| Formula | Theory | Remark | Result |
|---|---|---|---|
| I4/m Ta4N5(001) on P63/mmc MnTe(11-20) | r2SCAN+rVV10 | - | shortest interatomic distance across the interface 2.15 Å; interface dipole potential -1.65 eV |
| monoclinic NbSe3 (001)/spinel ZnAl2S4 (110) interface | r2SCAN+rVV10 | - | shortest interatomic distance across the interface 2.59 Å; interface dipole potential -0.41 eV |
| crystalline HfWN2/HfO2 | r2SCAN with HSE06 band edges | a learned potential made the glass; doubtful | p-type Schottky barrier height 3.48 eV |
| cubic LaS (100)/monoclinic Y2SiO5 (10-1) interface | r2SCAN+rVV10 | this method failed a lab check: work of separation | work of separation per unit area 0.76 J m⁻² |
| amorphous Ta0.7Ga0.3O2.2 on GaN | r2SCAN with hybrid band edges | a learned potential made the glass; this method failed a lab check: barrier for electrons | E_c(insulator) - E_c(semiconductor) 1.529 eV |
| Fddd Sc2Se3(001) on Fd-3m Bi2Sn2O7(110) | r2SCAN+rVV10 with HSE06 band edges | - | E_v(film) - E_v(substrate) 2.35 eV |
| bcc Ta (100)/tetragonal MoSi2 (001) interface | r2SCAN+rVV10 | - | work of separation per unit area 5.03 J m⁻²; shortest interatomic distance across the interface 2.70 Å; work function difference (film minus the substrate) -0.33 eV |
| Pbcn MgNb2O6(100) on Pca21 HfO2(210) | r2SCAN+rVV10 | - | work of separation per unit area 2.21 J m⁻²; shortest interatomic distance across the interface 1.95 Å; interface dipole potential -1.55 eV |